We ran r²SCAN on W on Hf's site in monoclinic HfO2 (P21/c) (net spin 2 μB at charge -2 and 1 μB at charge -3, in a metastable form at charge -3) (remark: one charge is never the lowest (negative U); the same atoms are lower as another defect; one charge would lose its carrier to a band; such energies were too low in their lab check) and found that its vertical photoionization energy for electron emission from charge state -3 is 1.01 eV.